Computed values

DFT-r2SCAN predicts that neutral Liᵢ in I₄KRb₂Tl (P2/m) (32-site supercell) has a total spin magnetic moment of the cell of 1 μB and a largest local magnetic moment (spin contribution) of 0.218 μB.
SCAN+rVV10 predicts that W_Cu (site 2 of 2) in Cu₂GeTe₄Zn (I4̄) (1 out of 8) (remark: doubtful: the moment doesn't fit the electron count, so bands are partly filled on this k-mesh) has a total spin magnetic moment of the cell of 1.155 μB and a largest local magnetic moment (spin contribution) of 0.955 μB.
DFT-PBEsol gives a neutral Sc vacancy in ScInGaN3 (C2/m) (24-atom cell) (remark: doubtful) a total spin magnetic moment of the cell of 0.089 μB and a largest local magnetic moment (spin contribution) of 0.018 μB.
DFT-r2SCAN gives Ta_Cu (site 1 of 2) in kesterite CZGS (I4̄) (1 out of 10) (remark: doubtful: the moment doesn't fit the electron count, so bands are partly filled on this k-mesh) a total spin magnetic moment of the cell of 0.667 μB and a largest local magnetic moment (spin contribution) of 0.476 μB.
optB88-vdW gives neutral V_Zn in rock salt zinc(II) oxide (Fm3̄m) (32-site supercell) a total spin magnetic moment of the cell of 1.911 μB and a largest local magnetic moment (spin contribution) of 0.109 μB.
TM gives Mo_Cd in cadmium cyanamide (R3̄m) (1 out of 8) a total spin magnetic moment of the cell of 2.095 μB and a largest local magnetic moment (spin contribution) of 2.043 μB.
LDA+U predicts that Ni_Mg (site 1 of 2) in clinoenstatite-type magnesium metagermanate (1 out of 8) has a total spin magnetic moment of the cell of 2 μB and a largest local magnetic moment (spin contribution) of 1.735 μB.
r²SCAN+rVV10 gives Cs_Ba in BaLaMgO₆Ru (I4̄) (1 out of 4) (remark: not the ground state) a total spin magnetic moment of the cell of 11 μB and a largest local magnetic moment (spin contribution) of 1.579 μB.
DFT-PBEsol gives Cu_Ag in AgCrSe₃Sr (P2₁/m) (1 out of 4) a total spin magnetic moment of the cell of 12 μB and a largest local magnetic moment (spin contribution) of 2.912 μB.
DFT (LDA) predicts that N substituting for Se (site 3 of 3) in a sheet of In8Te2Se3S3 (1 in 6) has a total spin magnetic moment of the cell of 1 μB and a largest local magnetic moment (spin contribution) of 0.490 μB.
DFT-r2SCAN predicts that Ge_O (next to 4 Ca) in calcium pyrotantalate (Fd3̄m) (1 out of 28) has a total spin magnetic moment of the cell of 2 μB and a largest local magnetic moment (spin contribution) of 0.817 μB.
DFT-PBEsol gives neutral V_O (site 2 of 5) in CrO₅P (Cc) (28-site supercell) a total spin magnetic moment of the cell of 6 μB and a largest local magnetic moment (spin contribution) of 1.971 μB.